DFT results

r2SCAN gives Ti3Ir2Ga3 [P-62m] a reflectance (450 nm) of 51 %, a reflectance (550 nm) of 54 %, a reflectance (633 nm) of 64 % and a reflectance (650 nm) of 64 %.
r2SCAN+U+rVV10 predicts that Fe2(C2O4)(HPO4)2·4H2O [P2_1/c, No. 14] has a nearest neighbours (H–O) of 0.97 Å, a nearest neighbours (C–O) of 1.25 Å, a nearest neighbours (P–O) of 1.51 Å and a nearest neighbours (Fe–O) of 1.93 Å.
r2SCAN predicts that SrVHTeO6 [P21/c] has an elastic constant (C11) of 89.0 GPa, an elastic constant (C12) of 28.3 GPa, an elastic constant (C13) of 27.0 GPa, an elastic constant (C22) of 128 GPa, an elastic constant (C23) of 36.4 GPa and an elastic constant (C33) of 55.6 GPa.
r2SCAN+rVV10 predicts that Tl3LaTb2Te6 [C2/m, No. 12] has a hole mass (normal to the ab plane) of 0.19 m_e, a hole mass (along b) of 0.29 m_e and a hole mass (along a) of 0.29 m_e.
r2SCAN gives Sr2AgGa3Al4 [P-4m2, No. 115] (remark: metallic, and in good metals electrons carry most of the heat) a bulk over shear modulus of 1.65, a longitudinal sound speed of 4.88 km/s, a transverse sound speed of 2.82 km/s, a mean sound speed of 3.13 km/s, a Debye temperature of 337 K and a minimum lattice thermal conductivity of 0.76 W/(m K).
r2SCAN gives ScRhAgIn [F-43m] (remark: metallic, and in good metals electrons carry most of the heat) a bulk over shear modulus of 3.36, a longitudinal sound speed of 4.50 km/s, a transverse sound speed of 2.08 km/s, a mean sound speed of 2.34 km/s, a Debye temperature of 267 K and a minimum lattice thermal conductivity of 0.71 W/(m K).
r2SCAN+U gives Cu3Co9O16 [Cm, No. 8] a net magnetic moment of 0.0 μB/atom.
r2SCAN+rVV10 predicts that Hg2Sb3Br [C2/c, No. 15] has a calculated band gap of 1.0 eV.